{"formula": "Cd3BeTe4", "sg": "I-42m", "xc": "r2SCAN+rVV10", "bulk modulus [GPa]": 47}
{"formula": "Tb3Ni6Al2", "sg": "Im-3m", "xc": "r²SCAN", "bulk modulus [GPa]": 108}